Within r2SCAN+rVV10, a loss peak (mostly the Si-H stretch of SiH bonded to three Si) in the infrared difference spectrum (after less before, reacting groups only, field normal to the surface, 20 cm-1 line width) of the step H* + H* → H2(g) (at the two atoms of one dimer (Si-H and Si-H)) on otherwise clean Si0.75Ge0.25(001)-2×1 (cell area 2.4 nm²) (remark: not checked against measurements; the product may have lower forms) is found to have an IR intensity loss per cell (equivalent single line of the same peak height) of 25 km/mol.
Within r2SCAN+rVV10, a loss peak (mostly the Ge-H stretch of GeH bonded to three Ge) in the infrared difference spectrum (after less before, reacting groups only, field normal to the surface, 20 cm-1 line width) of the step Ge-H* + Hf(NEtMe)4 → Ge-NEtMe* + HfH(NEtMe)3 on Ge(100)-(2×1), with one H on each dimer atom (1.3 nm² cell) (remark: not checked against measurements; the product may have lower forms) is found to have an IR intensity loss per cell (equivalent single line of the same peak height) of 28 km/mol.
Within r2SCAN+rVV10, a loss peak (mostly the O-H stretch of hydrogen-bonded OH bonded to two Zn) in the infrared difference spectrum (after less before, reacting groups only, field normal to the surface, 20 cm-1 line width) of the step O-AlCl2* + H2O → O-AlCl(OH)* + HCl (earlier: AlCl3 monomer binds at O-H and loses Cl as HCl) on a-InGaZnO4 surface at a coverage of 6.9 OH/nm² (cell area 1.2 nm²) (remark: not checked against measurements; one small patch, and a learned potential made the glass; noisy force constants; the product may have lower forms) is found to have an IR intensity loss per cell (equivalent single line of the same peak height) of 22 km/mol.
Within r2SCAN+rVV10, a loss peak (mostly the Si-O stretch of O bonded to Hf and Si) in the infrared difference spectrum (after less before, reacting groups only, field normal to the surface, 20 cm-1 line width) of the step Hf-O-H* + Zr(NMe2)4 → Hf-O-Zr(NMe2)3* + HNMe2 (earlier: HfCl4 binds at O-H and loses Cl as HCl, then H2O replaces the grafted group's Cl with OH, releasing HCl (three times)) on α-cristobalite SiO2(101) with 4.9 single silanols per nm² (1.6 nm² cell) (remark: not checked against measurements; the product may have lower forms) is found to have an IR intensity loss per cell (equivalent single line of the same peak height) of 130 km/mol.